Calculated properties

When monoclinic Sr₃MoO₆ [P2₁/c, monoclinic] (at 2 gigapascals) is calculated with r2SCAN meta-GGA, the volume per atom is 14.5 Å^3/atom.